Compound  Space group  Case  Theory  Remark  Result  experiment
AgNdO<sub>2</sub>  I4<sub>1</sub>/amd  -  MACE-MPA-0 (machine-learned potential)  -  volume per atom 16.2 Å³/atom  -
copper gallium oxide  Cmmm  relaxed from Cmmm structure 1  r²SCAN+rVV10  -  calculated band gap 0.00 eV  CuGaO2 (phase not stated): optical gap 3.6 eV (direct absorption edge, at F and L points)
Pb<sub>2</sub>AlNbO<sub>6</sub>  P4/mmm  +2% biaxial (001) strain at constant perpendicular cell length  HSE06@PBE  -  calculated band gap 2.50 eV  -
NaAgCl2  R-3m  -  PET-OMAD-S (machine-learned potential)  -  total energy with respect to the P3m1-ordered phase 1.672 meV atom⁻¹  -
Cs<sub>2</sub>TaNbO<sub>6</sub>  P4/mmm  -  GGA-PBE  doubtful: it includes the strain energy of another functional's geometry  ΔH<sub>f</sub> -2.29 eV per atom  -
monoclinic ReMo₂TaS₈  P2/m  pressurized to 4.5 GPa  r²SCAN+D3(BJ)  -  volume per atom 16.8 Å³/atom  -
TiSiN<sub>2</sub>O  Cc  -1% uniaxial deformation along [001]  GGA-PBEsol  -  first-shell Ti bond distance (max.) 1.921 angstrom; average lateral strain 0.274 %  -
TaNbP<sub>2</sub>  Imm2  Imm2 chemical order, 50% hetero-pairs  GGA-PBEsol  -  energy relative to the Imm2 ordering with 17% unlike pairs -1.066 meV atom⁻¹  -
ScAl<sub>3</sub>O<sub>6</sub>  P-3m1  (0001) in-plane biaxial strain of -3%  GGA-PBEsol  -  calculated band gap 3.92 eV  -
L12 Pd<sub>3</sub>Au  -  (110) in-plane biaxial strain of -1%  EAM (force field)  -  volume per atom 15.2 Å³/atom  -
indium bismuthide  Immm  +0.5% uniaxial deformation along [100]  GGA-PBEsol  -  first-shell In bond distance (max.) 3.292 angstrom; average lateral strain -0.108 %  -
MgFeO<sub>2</sub>  R-3m  +2% uniaxial deformation along [1-100]  optB86b-vdW  -  mean density of states in a window of roughly ±0.2 eV centred on E<sub>F</sub> 0.466 states/eV per atom; average Fermi velocity 1.921 10⁵ m/s; spin polarization near E<sub>F</sub> -100 %; largest on-site spin moment 3.550 Bohr magnetons  -
WMoO<sub>6</sub>  Pmm2  (010) in-plane biaxial strain of +0.5%  GGA-PBE  -  volume per atom 14.5 Å³/atom  -
TiWRuCu  P4mm  -  GGA-PBEsol  -  ΔH<sub>f</sub> 0.04 eV per atom  -
Ti<sub>6</sub>AlSiC<sub>4</sub>  P-6m2  -  MACE-MPA-0 (machine-learned potential)  -  ΔH<sub>f</sub> -0.84 eV per atom  -
Ca<sub>3</sub>Ag<sub>3</sub>SbPAs  P-6  (0001) in-plane biaxial strain of +1%  SevenNet-0 (machine-learned potential)  -  volume per atom 22.6 Å³/atom  -